Calculated properties

At the SevenNet-0 (machine-learned potential) level, Ru₂PtAgAl₄ (space group R3̄m) shows a C44 of 30.89 GPa, a VRH Poisson's ratio of 0.407, a longitudinal sound speed in the polycrystalline material of 4.928 km s⁻¹, a polycrystalline shear wave velocity of 1.950 km s⁻¹ and a Debye characteristic temperature from elastic data of 271.1 K.
According to DFT-LDA, BaMnPb2 (space group I4/mmm) has a net spin moment of 0.00 μB/atom.